{"formula": "polar orthorhombic (Pca21) ZrO2", "case": "(101) film at +2% biaxial strain", "xc": "DFT (LDA)", "remark": "not checked against measurements", "mean static dielectric constant at fixed strain": 27.0, "out-of-plane static relative permittivity of the film, strain-clamped": 24.6, "mean electronic dielectric constant": 5.51, "clamped static relative permittivity along a (long axis)": 22.2, "static relative permittivity ε_r along the b axis at constant strain": 30.6, "static relative permittivity ε_r along the polar c-axis at constant strain": 28.2}